Calculated properties

- gaseous iPrCpH, name: 1-isopropylcyclopentadiene: G0W0@ωB97X-D3(BJ)//ωB97X-D3(BJ) (remark: not checked against measurements) binding energy of occupied level 16 (counted from the highest, with levels of like energy grouped) 22.3 eV, binding energy of occupied level 17 (counted from the highest, with levels of like energy grouped) 22.3 eV, binding energy of occupied level 18 (counted from the highest, with levels of like energy grouped) 25.1 eV, binding energy of occupied level 19 (counted from the highest, with levels of like energy grouped) 26.5 eV